First-principles data

| Compound | System | Method | Remark | Result |
|---|---|---|---|---|
| amorphous GeS2 | reaction S-S + CH3OH → S-OCH3 + H-S of one molecule with one S-S bond, at one 2.06 Å bond picked for a low transition state, with the attacked S bonded to 1 S and 1 Ge, and the leaving S to 1 S and 1 Ge at an angle of 93° to the bond | transition-state theory on r²SCAN+rVV10 | not checked against measurements; a learned potential made the glass; other bonds change too; the highest of 2 saddles; a higher saddle may lie on the way; no tunnelling or back reaction | log10 prefactor (s⁻¹, incl. ZPE term, 900 °C) 12.7 |
| amorphous phase of Si4O5N2 | reaction Si-O + HBr → Si-Br + H-O of one molecule with one Si-O bond, at one 1.64 Å bond picked for a low transition state and for a low product, with the attacked Si bonded to 3 O and 1 N, and the leaving O to 2 Si at an angle of 94° to the bond | transition-state theory on r²SCAN+rVV10 | not checked against measurements; a learned potential made the glass; rough, as the saddle's unstable mode wasn't resolved; no tunnelling or back reaction | log10 prefactor (s⁻¹, incl. ZPE term, 900 °C) 11.7 |
| amorphous phase of GeSe | reaction Ge-Ge + NH3 → Ge-NH2 + H-Ge of one molecule with one Ge-Ge bond, at one 2.47 Å bond picked as typical, with the attacked Ge bonded to 2 Se and 2 Ge, and the leaving Ge to 2 Se and 2 Ge at angles of 91°, 102° and 151° to the bond | transition-state theory on r²SCAN+rVV10 | not checked against measurements; a learned potential made the glass; no tunnelling or back reaction | log10 prefactor (s⁻¹, incl. ZPE term, 25 °C) 14.9; log10 of the rate constant in s⁻¹ from the pre-reaction complex at 400 °C -2.8; log10 of the reaction rate per bond in s⁻¹ at 400 °C, in equilibrium with the gas at 1 bar -10.4; log10 prefactor (s⁻¹, incl. ZPE term, 400 °C) 13.4; log10 of the rate constant in s⁻¹ from the pre-reaction complex at 900 °C 3.6; log10 of the reaction rate per bond in s⁻¹ at 900 °C, in equilibrium with the gas at 1 bar -3.6 |
| a-Si:H (10% H, H12Si108 cell) | reaction Si-Si + H2S → Si-SH + H-Si of one molecule with one Si-Si bond, at one 2.35 Å bond picked for a low transition state, with the attacked Si bonded to 4 Si, and the leaving Si to 4 Si at angles of 99°, 104° and 119° to the bond | transition-state theory on r²SCAN+rVV10 | not checked against measurements; a learned potential made the glass; the highest of 2 saddles; no tunnelling or back reaction | log10 prefactor (s⁻¹, incl. ZPE term, 25 °C) 14.5; log10 of the rate constant in s⁻¹ from the pre-reaction complex at 400 °C 7.8; log10 prefactor (s⁻¹, incl. ZPE term, 400 °C) 13.5; log10 of the rate constant in s⁻¹ from the pre-reaction complex at 900 °C 10.0; log10 prefactor (s⁻¹, incl. ZPE term, 900 °C) 13.2 |
| fluorinated silicate glass (SiOF) containing 7 at.% F (Si36F8O68 cell) | reaction Si-O + HBr → Si-Br + H-O of one molecule with one Si-O bond, at one 1.62 Å bond picked as typical, with the attacked Si bonded to 4 O, and the leaving O to 2 Si at an angle of 150° to the bond | transition-state theory on r²SCAN+rVV10 | not checked against measurements; the glass is a bond-switching model; rough, as the saddle's unstable mode wasn't resolved; no tunnelling or back reaction | log10 prefactor (s⁻¹, incl. ZPE term, 900 °C) 11.3 |
| Si52N56H16 model of Si-rich a-SiN:H with 13% hydrogen content | reaction Si-Si + HCl → Si-Cl + H-Si of one molecule with one Si-Si bond, at one 2.43 Å bond picked for a low transition state, with the attacked Si bonded to 1 H, 2 N and 1 Si, and the leaving Si to 3 N and 1 Si at angles of 91°, 98° and 145° to the bond | transition-state theory on r²SCAN+rVV10 | not checked against measurements; the glass is a bond-switching model; no tunnelling or back reaction | log10 prefactor (s⁻¹, incl. ZPE term, 25 °C) 13.7; log10 of the rate constant in s⁻¹ from the pre-reaction complex at 400 °C 3.8; log10 of the reaction rate per bond in s⁻¹ at 400 °C, in equilibrium with the gas at 1 bar -0.3; log10 prefactor (s⁻¹, incl. ZPE term, 400 °C) 13.1; log10 of the rate constant in s⁻¹ from the pre-reaction complex at 900 °C 7.6; log10 of the reaction rate per bond in s⁻¹ at 900 °C, in equilibrium with the gas at 1 bar 2.3 |
| amorphous SiO2 with one OH group to six Si (modelled as Si36O75H6) | reaction Si-O + H2S → Si-SH + H-O of one molecule with one Si-O bond, at one 1.61 Å bond picked as typical, with the attacked Si bonded to 4 O, and the leaving O to 2 Si at an angle of 156° to the bond | transition-state theory on r²SCAN+rVV10 | not checked against measurements; the glass is a bond-switching model; no tunnelling or back reaction | log10 prefactor (s⁻¹, incl. ZPE term, 900 °C) 12.8 |
| amorphous InGaZnO4 | reaction In-O + H2S → In-SH + H-O of one molecule with one In-O bond, at one 2.12 Å bond picked as typical, with the attacked In bonded to 5 O, and the leaving O to 4 In at angles of 90°, 99° and 117° to the bond | transition-state theory on r²SCAN+rVV10 | not checked against measurements; a learned potential made the glass; other bonds change too; includes the molecule's move from another atom, where it may react more easily; the attacked bond doesn't fully break; no tunnelling or back reaction | log10 prefactor (s⁻¹, incl. ZPE term, 25 °C) 14.6; log10 prefactor (s⁻¹, incl. ZPE term, 400 °C) 13.8; log10 prefactor (s⁻¹, incl. ZPE term, 900 °C) 13.6 |
| amorphous phase of TiSi2O6 | reaction Si-O + NH3 → Si-NH2 + H-O of one molecule with one Si-O bond, at one 1.61 Å bond picked for a low product, with the attacked Si bonded to 4 O, and the leaving O to 1 Si and 1 Ti at an angle of 159° to the bond | transition-state theory on r²SCAN+rVV10 | not checked against measurements; a learned potential made the glass; other bonds change too; the highest of 3 saddles; rough, as the saddle's unstable mode wasn't resolved; no tunnelling or back reaction | log10 prefactor (s⁻¹, incl. ZPE term, 25 °C) 14.5; log10 prefactor (s⁻¹, incl. ZPE term, 400 °C) 13.5; log10 prefactor (s⁻¹, incl. ZPE term, 900 °C) 13.2 |
| amorphous phase of Si2N2O | reaction Si-N + HCl → Si-Cl + H-N of one molecule with one Si-N bond, at one 1.87 Å bond picked for a low product, with the attacked Si bonded to 1 O and 3 N, and the leaving N to 3 Si at angles of 89° and 153° to the bond | transition-state theory on r²SCAN+rVV10 | not checked against measurements; a learned potential made the glass; no tunnelling or back reaction | log10 prefactor (s⁻¹, incl. ZPE term, 900 °C) 12.9 |
| amorphous La2Si2O7 | reaction Si-O + CH3OH → Si-OCH3 + H-O of one molecule with one Si-O bond, at one 1.62 Å bond picked for a low transition state, with the attacked Si bonded to 4 O, and the leaving O to 1 Si and 2 La at angles of 85° and 125° to the bond | transition-state theory on r²SCAN+rVV10 | not checked against measurements; a learned potential made the glass; other bonds change too; includes the molecule's move from another atom, where it may react more easily; rough, as the saddle's unstable mode wasn't resolved; no tunnelling or back reaction | log10 prefactor (s⁻¹, incl. ZPE term, 25 °C) 13.0; log10 prefactor (s⁻¹, incl. ZPE term, 400 °C) 12.8; log10 prefactor (s⁻¹, incl. ZPE term, 900 °C) 12.8 |
| amorphous SiOCN with 11% H (modelled as Si40O40N18C10H14) | reaction Si-C + HCl → Si-Cl + H-C of one molecule with one Si-C bond, at one 2.02 Å bond picked as typical, with the attacked Si bonded to 2 O and 2 C, and the leaving C to 4 Si at angles of 100°, 110° and 122° to the bond | transition-state theory on r²SCAN+rVV10 | not checked against measurements; the glass is a bond-switching model; other bonds change too; the highest of 2 saddles; no tunnelling or back reaction | log10 prefactor (s⁻¹, incl. ZPE term, 900 °C) 12.3 |